DFT results

- the gas-phase dissociative electron attachment e⁻ + GeMe3(iPr) → GeMe3⁻ + iPr: PBE0-D3(BJ)//ωB97X-D3(BJ) (remark: not checked against measurements) minimum energy thermochemically required for the reaction at 0 K 1.89 eV
- rhodium (Fm-3m), freestanding 0.76-nm-thick (100)-oriented thin film, 4 atomic planes, ordered array of 6.9 Cl adatoms per nm² on the upper surface, at 300 K, current flow in the [001] direction: RPBE on rescaled r2SCAN geometries (remark: not checked against measurements) ballistic conductance per unit width at E − E<sub>F</sub> = -0.2 eV 16.9 G₀/nm, ballistic conductance per unit width at E − E<sub>F</sub> = -0.1 eV 16.0 G₀/nm, ballistic conductance per unit width at E − E<sub>F</sub> = +0.1 eV 13.3 G₀/nm, ballistic conductance per unit width at E − E<sub>F</sub> = +0.2 eV 13.2 G₀/nm
- gas-phase dissociation Fe(C2Me2)(CO)3 → Fe(CO)3 + MeC≡CMe, C2Me2: 2-butyne: PBE0-D3(BJ)//ωB97X-D3(BJ) (remark: not checked against measurements; the double hybrid and the other functionals disagree) bond dissociation energy at 0 K 1.72 eV
- OH⁻ attack on a GeH<sub>2</sub>(OH)-TeGeH<sub>3</sub> cluster representing GeTe with Ge–Te bond rupture in aqueous medium, 3 additional explicit water molecules, 1 M etchant, direct pathway without adduct formation: ωB97M-V/C-PCM//B3LYP-D4 (remark: this method missed its lab check) activation free energy at 25 °C (largest rise from the reactants or any earlier minimum) 34.4 kJ/mol, log10(k<sub>Eyring</sub>/s⁻¹) per bond at 25 °C with 1 mol/L etchant 6.8
- reduced-density amorphous InGaZnO<sub>4</sub> (ρ = 5.24 g cm⁻³), In atom (neighbours O at 2.13, 2.15, 2.17, 2.18, 2.22 and 2.45 Å; nearest metal In at 3.22 Å; 4.48 Å from the defect) at an O vacancy (charge +1; the missing O was bonded to 2 In and 1 Zn; nearest metals In at 2.0 Å, In at 2.0 Å, Zn at 2.2 Å, Zn at 3.1 Å and Ga at 3.1 Å): HSE06 on r2SCAN geometries (remark: not checked against measurements; a learned potential made the glass; this method's Ga and In couplings were 30 to 70% too small in two measured radicals; the isotropic part lacks core polarization; this form is never the stable one in HSE06) ¹¹⁵In Fermi contact hyperfine coupling 82.2 MHz, ¹¹⁵In hyperfine coupling tensor principal component (smallest in magnitude) 80.4 MHz, second-strongest principal hyperfine coupling to the indium-115 nucleus 80.9 MHz, ¹¹⁵In A-tensor principal value (largest by absolute value) 85.3 MHz
- non-crystalline In-Ga oxide of metal composition In:Ga = 1:5, hydroxyl's O at interstitial H (charge +1): r2SCAN ΔSCF (remark: a learned potential made the glass; without the cell's charged background, about 0.2 eV higher per unit of positive charge; some sites include a lasting rearrangement of the glass) O 1s XPS binding-energy shift from the element's mean in the defect-free film (8-site average) 1.39 eV, O 1s chemical shift with respect to the average O 1s binding energy in the defect-free film, lowest of 8 sites 1.05 eV, maximum ΔE<sub>B</sub>(O 1s) over 8 sites, referenced to the mean for O in the defect-free film 1.70 eV, O 1s ⟨ΔE<sub>b</sub>⟩ over the 4 sites with bonds to 2 Ga (zero at the mean O binding energy of the film without defects) 1.42 eV, O 1s core-level shift (CLS) from the mean O 1s binding energy of the defect-free film, averaged over the 3 sites with 1 In and 1 Ga nearest neighbours 1.44 eV
- methylated a-SiO<sub>2</sub> representing SiOCH, with surface densities of 2.8 nm⁻² for Si-CH<sub>3</sub> and 1.4 nm⁻² for OH, dimethylbis(methylcyclopentadienyl)hafnium adsorbed, in-plane cell area 1.45 nm²: rev-vdW-DF2//r2SCAN+rVV10 (remark: not checked against measurements; one patch of a glass that a learned potential made; the slab may have a lower form) molecular adsorption energy, E(surface + molecule) − E(surface) − E(molecule) -0.74 eV
- Mo(CH3NCH2)(N(CH3)2)3 adsorbed on Mo(110) precovered with 9.1 C per nm², slab cell with a surface area of 1.75 nm²: r2SCAN+rVV10//rev-vdW-DF2 (remark: the same calculation in rev-vdW-DF2 missed its lab check on clean surfaces; the surface itself rearranges; the layer has a lower arrangement that the search missed; may include a further rebuilding of the surface) E<sub>form</sub> using solid Mo and CH<sub>4</sub>, NH<sub>3</sub> and H<sub>2</sub> gases as references 6.06 eV, change in adsorption energy relative to the clean surface (positive = weaker binding) 0.71 eV
- Pt in place of one Ni atom 4.2 Å below the Al/Ni-terminated NiAl(110) surface: r2SCAN+rVV10 on rescaled rev-vdW-DF2 geometries (remark: the same calculation in rev-vdW-DF2 missed its lab check on pure metals) ΔE for host + Pt(s) → host with Pt replacing one Ni + Ni(s, ferromagnetic) -0.53 eV
- gaseous Al(C2H5)2(hfac), hfac: hexafluoroacetylacetonate: PBE0-D3(BJ) center-to-ligand Al-C distance 1.953 Å, center-to-ligand Al-O distance 1.878 Å, IAO atomic charge at the Al centre 1.21 e, Bader charge on the central Al 2.40 e
- one Ag atom on free-standing monolayer 1H-WS2 with one W vacancy, at the transition state for passing through: r2SCAN+rVV10 atom–sheet distance, measured from the sheet's mid-plane 0.00 Å, Bader effective charge of Ag, positive for electron loss 0.44 e, Hirshfeld spin moment of Ag 0.06 μ_B, total magnetisation 1 μ_B, nearest-neighbor Ag–S distance 2.56 Å, nearest-neighbor Ag–W distance 3.08 Å
- a-Al<sub>2</sub>O<sub>3</sub> with an OH site density of 7.2 sites/nm², reaction [C6H6N]* + Ru(tmm)(CO)3 → [C6H6N]Ru(tmm)(CO)2* + CO (Ru(tmm)(CO)3 = tricarbonyl(trimethylenemethane)ruthenium) at a full inhibitor layer of aniline (bound by aniline + OH* → C6H6N* + H2O; 4.5 per nm²), at a gas pressure of 10 Pa, in a 1.11 nm² simulation cell: transition-state theory on r2SCAN+rVV10 (remark: not checked against measurements; from a constrained structure, not a true saddle; one patch of a glass that a learned potential made; the slab has a lower form; with estimated vibrations) log10(A / s⁻¹) for the reaction from the adsorbed state at 250 °C 12.0, log10 of the rate constant from the adsorbed state in s⁻¹ at 250 °C -56.3